First-principles data

We ran r2SCAN on an O-decorated N vacancy near the SiO2/Si3N4 interface (1.8 Å from interface 1 on the amorphous Si3N4 side) (remark: one site in one model; shallow levels aren't counted) and found that its stable charge state at the VBM of amorphous Si3N4 is 1 e and its stable charge state at the CBM of amorphous Si3N4 is -1 e.